Calculated properties

[PBEsol ΔSCF on r2SCAN+rVV10 geometries] hydroxylated hexagonal La2O3(0001), with 10.0 OH per nm², surface O atom (bonded to O and 3 La; 2.6 Å below the adsorbate-free surface's top heavy atom) beside reacted Cl2 (split into 2 × Cl (on La)), coverage 0.83 per nm² (remark: its lab check passed, but had no case like this; one of several forms of this termination; the surface is metastable, as it has a lower form; other products may be lower; a little less sure, as it converged slowly): BE(O 1s) relative to E_vac of the surface prior to adsorption (single-line experimental calibration) = 535.05 eV